Computed values

Crystal & Symmetry & Case & Theory & Remark & Result \\
\hline
Ga2BAs2Sb & Imm2 & (100) surface, 9.7 Å film & r²SCAN & - & ionization potential 5.26 eV \\
CaMgY$_2$ & P4/mmm & (110) face, t$_{film}$ = 10.6 Å & rev-vdW-DF2 & doubtful: it includes the strain energy of another functional's geometry & surface energy 0.89 J/m2 \\
Mg2SiO4 & P-3m1 & Pd substituting for Mg (site 1 of 2), 1 in 8 & HSE06 & - & lattice constant a 6.012 Å; lattice constant c 4.773 Å; mean distance from the doped site to its 6 nearest neighbours 2.276 Å; change in volume per atom 2.174 % \\
InNp$_2$Pd$_2$ & P4/mbm & - & PET-OMat-S (machine-learned potential) & not the ground state & formation energy -0.21 eV/atom \\
AuCs$_2$CuSSe & P1 & - & HSE06 & - & volume 38.1 Å³/atom \\
LiCdBO3 & P-6 & neutral Cd vacancy, 36-atom cell & rev-vdW-DF2 & doubtful: the moment doesn't fit the electron count, so bands are partly filled on this k-mesh & net spin moment of the cell 1.735 μB; largest spin moment on one atom 0.390 μB \\
C$_3$Nb$_2$Y$_2$ & C2/m & (001) face, t$_{film}$ = 10.9 Å & WC & - & work function 3.20 eV \\
Pt$_4$S$_3$Se$_7$V & Cm & ultrathin sheet, thickness of 2 layers & r²SCAN & - & largest spin moment on one atom 1.377 μB \\